Calculated properties

1. Bi4Ti3O12 (space group Cc): r²SCAN E_above_hull 0.0 meV/atom, cohesive energy E_c 5.30 eV/atom, density ρ 7.96 g/cc, ΔH_f (incl. SOC) -2.185 eV/atom [observed: Bi4Ti3O12 (orthorhombic, Aea2): density 7.85 g/cm³]
2. tetragonal ordered Hf0.25Zr0.75O2 (space group I-42m, #121): r²SCAN elastic stiffness C11 481 GPa, elastic stiffness C12 133 GPa, elastic stiffness C13 65.5 GPa, elastic stiffness C33 302 GPa, elastic stiffness C44 24.0 GPa, elastic stiffness C66 71.6 GPa
3. weberite-type Ho3TaO7, at 300 K: r²SCAN lattice thermal conductivity 2.6 W m⁻¹ K⁻¹, lattice contribution to thermal conductivity in the isotopically pure limit 2.6 W m⁻¹ K⁻¹, lattice thermal conductivity at a crystallite size of 100 nm 2.0 W m⁻¹ K⁻¹, thermal diffusivity due to phonons 1.0 mm²/s, isochoric volumetric heat capacity 2.51 MJ/(m³ K), specific-heat-weighted anharmonic phonon linewidth in percent of frequency 3.7
4. orthorhombic SrYCuS3 (space group Pnma, #62), at 300 K: r²SCAN median free path of the heat carriers 19 nm, median heat-carrier speed 2.3 km s⁻¹, median phonon lifetime (heat-carrying modes) 8.9 ps